Computed values

According to r2SCAN, Co7Ag in Fm-3m (remark: without LO-TO splitting) has a highest phonon wavenumber at q = 0 (without LO–TO splitting) of 309 cm^-1. According to PBEsol, Sc2SnP in Cmcm (on the lattice of Sc2GaP) (remark: without LO-TO splitting) has a highest phonon wavenumber at q = 0 (without LO–TO splitting) of 405 cm^-1.